DFT results

Formula; Symmetry; Theory; m_e* [m_0]
Al₃GaSbAs₃; R3m; GGA-PBEsol; 0.09